Σ11 (110) twist grain boundary in bcc Ta
functional: DFT-PBEsol
remark: the same calculation in r2SCAN missed its lab check
specific grain boundary energy: 0.692 J m⁻²

silicon, Fe$_{i}$–H$_{i}$ pair, charge 0, spin 3/2, about Cs symmetry, nucleus: Si with 4 Si at 2.36 to 2.39 Å, 2.94 Å from the atom with the most spin
functional: DD-PBE0 on HSE06 geometries
remark: the isotropic part lacks core polarization
isotropic part of the ²⁹Si hyperfine tensor: -12.5 MHz
²⁹Si dipolar hyperfine coupling T (A∥ = a$_{iso}$ + 2T): -0.85 MHz